First-principles data

2×1-reconstructed Ge(001), otherwise H-terminated, reaction Ge2H6(g) → GeH3* + GeH3* (dissociative adsorption; GeH3 goes to the Ge atom and GeH3 to the Si atom) at the two atoms of one dimer (bare Ge and bare Si), 2.56 nm² surface cell
functional: HSE06-D3(BJ)//r2SCAN+rVV10
remark: r2SCAN+rVV10 missed its lab check on barriers
activation energy with respect to the adsorbed reactant: 0.86 eV
apparent barrier referenced to separated reactants: 0.07 eV
overall energy barrier (largest rise from any state to a later one): 0.86 eV

(111) surface of silicon with every outermost atom terminated by a single hydrogen atom, etch step (*Si)GeF3 + HF(g) → *SiH + GeF4(g) (HF breaking the last Ge-Si back bond), 1.15 nm² surface cell
functional: RPBE//r2SCAN+rVV10
remark: r2SCAN+rVV10 missed its lab check on barriers; a lower path may exist
reaction barrier measured from the adsorbed initial state: 2.20 eV
ΔE‡ measured from the separated reactants: 2.08 eV
reverse barrier height measured from the adsorbed product state: 1.79 eV